YNi/aluminum nitride (0001) stack by r2SCAN with HSE06 band edges (remark: this method failed its lab check) => n-type barrier height 2.59 eV, p-type barrier height 3.02 eV
vanadium disilicide/silicon(110) stack, with Se segregation by r2SCAN with HSE06 band edges (remark: this method failed its lab check) => n-type barrier height 0.33 eV, p-type barrier height 0.79 eV
titanium monosilicide/silicon(001) stack, with P segregation by r2SCAN with HSE06 band edges (remark: this method failed its lab check) => n-type barrier height 0.45 eV, p-type barrier height 0.66 eV
P213 PtAl(110) on Pm-3m Ca3PN(110) by r2SCAN+rVV10 with HSE06 band edges (remark: this method failed a lab check: a barrier's change between two metals on one substrate) => n-type barrier height 1.06 eV, p-type barrier height 0.56 eV
Y₃Si₅/silicon(111) stack, with Al segregation by r2SCAN with HSE06 band edges (remark: this method failed its lab check) => n-type barrier height 0.75 eV, p-type barrier height 0.37 eV
lead(111) coating on anatase-type titanium dioxide (101) by r2SCAN+rVV10 with HSE06 band edges => n-type barrier height 0.24 eV
Y₂Au/silicon(110) stack by r2SCAN with HSE06 band edges (remark: this method failed its lab check) => n-type barrier height 0.37 eV, p-type barrier height 0.75 eV
lead(111) coating on tantalum pentoxide (111) by r2SCAN+rVV10 with HSE06 band edges => n-type barrier height 0.85 eV
Sb(0001) on CaZrO3(001) (orthorhombic perovskite structure) by r2SCAN+rVV10 with HSE06 band edges => n-type barrier height 2.81 eV
cubic LuMg(110)/hexagonal zinc oxide (11-20) interface by r2SCAN+rVV10 with HSE06 band edges (remark: this method failed a lab check: a barrier's change between two metals on one substrate) => n-type barrier height -0.06 eV, p-type barrier height 2.58 eV
barium monosilicide/aluminum nitride (0001) stack by r2SCAN with HSE06 band edges (remark: this method failed its lab check) => n-type barrier height 1.83 eV, p-type barrier height 3.78 eV
cubic SrHg(100)/monoclinic hafnium oxide (111) interface by r2SCAN+rVV10 with HSE06 band edges (remark: this method failed a lab check: a barrier's change between two metals on one substrate) => n-type barrier height 0.76 eV, p-type barrier height 4.90 eV
ScCu₂Ga/Cd₂SeTe(001) stack by r2SCAN with HSE06 band edges (remark: this method failed its lab check) => n-type barrier height -0.30 eV, p-type barrier height 1.40 eV
P63/mcm Zr5Al3C(0001) on Fm-3m BaF2(111) by r2SCAN+rVV10 with HSE06 band edges (remark: this method failed a lab check: a barrier's change between two metals on one substrate) => n-type barrier height 2.40 eV, p-type barrier height 6.44 eV
Sn(100) on LaOBr(001) (matlockite structure) by r2SCAN+rVV10 with HSE06 band edges => n-type barrier height 1.47 eV
Hf5Sn3 on Ge(001) by r2SCAN with HSE06 band edges (remark: this method failed its lab check) => n-type barrier height 0.61 eV, p-type barrier height 0.04 eV
orthorhombic scandium digermanide (001)/tetragonal potassium tetrachloropalladate(II) (111) interface by r2SCAN+rVV10 with HSE06 band edges (remark: this method failed a lab check: a barrier's change between two metals on one substrate) => n-type barrier height 1.60 eV, p-type barrier height 1.45 eV
rhombohedral PdCoO₂(01-12)/monoclinic yttrium orthosilicate (10-1) interface by r2SCAN+rVV10 with HSE06 band edges (remark: this method failed a lab check: a barrier's change between two metals on one substrate) => n-type barrier height 3.20 eV, p-type barrier height 3.36 eV
PtSn₄/4H-SiC(0001) stack by r2SCAN with HSE06 band edges (remark: this method failed its lab check) => n-type barrier height 1.27 eV, p-type barrier height 1.87 eV
tetragonal dizirconium silicide (001)/orthorhombic SrCaSi(100) interface by r2SCAN+rVV10 with HSE06 band edges (remark: this method failed a lab check: a barrier's change between two metals on one substrate) => n-type barrier height -0.15 eV, p-type barrier height 0.99 eV
a-Zr₀.₆Hf₀.₄O₂/SiGe interface by r2SCAN with hybrid band edges (remark: a learned potential made the glass; this method failed its lab check) => CBO (Zr₀.₆Hf₀.₄O₂ relative to SiGe) 1.736 eV, VBO (barrier for holes) 3.017 eV
hcp erbium(0001)/hexagonal tungsten disulfide (0001) interface by r2SCAN+rVV10 with HSE06 band edges (remark: this method failed a lab check: a barrier's change between two metals on one substrate; 4f levels left out) => n-type barrier height 0.55 eV, p-type barrier height 0.96 eV
a-Si₀.₈Al₀.₂O₁.₉/ML molybdenum ditelluride interface by r2SCAN with hybrid band edges (remark: a learned potential made the glass; this method failed its lab check) => CBO (Si₀.₈Al₀.₂O₁.₉ relative to MoTe₂) 2.164 eV, VBO (barrier for holes) 5.44 eV
Pd₃Pb/zinc oxide (000-1) stack by r2SCAN with HSE06 band edges (remark: this method failed its lab check) => n-type barrier height 0.75 eV, p-type barrier height 1.75 eV